Calculations on AuGaSe2 [P-6m2] with PBE+D3(BJ) yield an E_form of 0.05 eV/atom.